Within r²SCAN, LaRhPdAl2 in P4/nmm is found to have a states at the Fermi level of 0.50 per eV per atom.
Within r²SCAN, Fe5Pd6Pt in Immm is found to have a states at the Fermi level of 0.59 per eV per atom.
Within r²SCAN, Nb2Rh2Pd in C2/m is found to have a states at the Fermi level of 0.81 per eV per atom.
Within r²SCAN, InHfS2 in R3m is found to have a states at the Fermi level of 0.42 per eV per atom.
Sc2MgPt4Ga in R-3m was studied in r²SCAN, where its states at the Fermi level equals 0.42 per eV per atom.
Y2CuSi3 in Fmmm was studied in r²SCAN, where its states at the Fermi level equals 0.26 per eV per atom.
Within r²SCAN, Hf3Zn4Al2 in C2/m is found to have a states at the Fermi level of 0.37 per eV per atom.
Within r2SCAN+rVV10, CsCoAmS3 in Cmcm is found to have a states at the Fermi level of 0.39 per eV per atom.
AuTl2 in I4/mcm was studied in r²SCAN, where its states at the Fermi level equals 0.34 per eV per atom.
MgIr2Zn in C2/m was studied in r²SCAN, where its states at the Fermi level equals 0.36 per eV per atom.
Ca3CuGe2 in Pnma was studied in r²SCAN, where its states at the Fermi level equals 0.61 per eV per atom.
ZrTi2 in Cmcm was studied in r²SCAN, where its states at the Fermi level equals 0.88 per eV per atom.
CaRhSbO6 in P-31c was studied in r²SCAN, where its states at the Fermi level equals 0.21 per eV per atom.
BaZn4Sn12 in Im-3 was studied in r²SCAN, where its states at the Fermi level equals 0.41 per eV per atom.
MnPd6In3 in P2_1/m was studied in r²SCAN, where its states at the Fermi level equals 0.31 per eV per atom.
Y2TaNi9 in P4/mmm was studied in r²SCAN, where its states at the Fermi level equals 0.23 per eV per atom.